DFT results

Within r²SCAN, LaRh4As3 [P4/mmm, No. 123] is found to have a unscreened plasma energy of free electrons of 3.35 eV, a least unscreened plasma energy over polarisations of 3.09 eV, a lowest plasmon of 10.22 eV, a plasmonic quality −ε1/ε2 at 633 nm of 0.24, a sunlight absorbed by an opaque piece of 43 % and a daylight through a 10 nm film of 28 %.
In12GaSn3 [P4/mmm, No. 123] was studied in r²SCAN, where its field gradient Vzz (Ga) equals 1.72 ×10²¹ V/m², its field gradient's asymmetry (Ga) equals 0.00, its quadrupole coupling size (Ga) equals 7.12 MHz and its highest NQR line (Ga) equals 3.56 MHz.